cubic trihafnium tetranitride (I-43d, No. 220)
functional: r²SCAN, with faces that a learned potential relaxed and DFT didn't
E_f (5 nm NP, from slabs relaxed by MLIP, not DFT): -1.575 eV/atom

TiPdGe (F-43m)
functional: r2SCAN
magnetic moment per atom: 0.0 μ_B/atom

Ge: germanium with 2 O and 1 Si added, structure 5998ce
functional: PBEsol
energy relative to the initial configuration: -1.60 eV

TiW4As4 (I4/m, No. 87)
functional: r2SCAN
calculated density: 11.82 g cm⁻³
E_compound − E_competing phases: 70 meV per atom
cohesive energy per atom: 5.56 eV/atom
electronic density of states at the Fermi level N(EF): 0.42 per eV per atom

Si: silicon with 2 B, 1 F and 1 H added, and 1 Si removed, in charge state −1, structure b8de82
functional: PBEsol
energy relative to the initial configuration: 0.43 eV

Al4As3P (P3m1)
functional: r2SCAN
calculated density: 3.39 g cm⁻³
E_compound − E_competing phases: 12 meV per atom
cohesive energy per atom: 3.94 eV/atom

UWB4 (Cmmm, No. 65)
functional: r2SCAN
calculated density: 12.17 g cm⁻³
E_compound − E_competing phases: -17 meV per atom
cohesive energy per atom: 6.91 eV/atom
electronic density of states at the Fermi level N(EF): 0.38 per eV per atom

Rh2GeBi (P21/c), (100) surface
functional: RPBE
RPBE-calculated hydrogen adsorption energy ΔE_H*: 0.05 eV
energy of adsorption of CH3 (GGA-RPBE): 1.33 eV
difference in adsorption energy (H minus CH3) calculated with the RPBE functional: -1.28 eV